Compound & Symmetry & Functional & V/N [Å³/atom] \\
\hline
SnAu$_{2}$Sb & P-6m2 & vdW-DF2 & 28 \\